Computed values

At the r2SCAN+D3(BJ) level, tetragonal K₂Bi₂O₂SSe in P4mm shows a calculated band gap of 0.92 eV.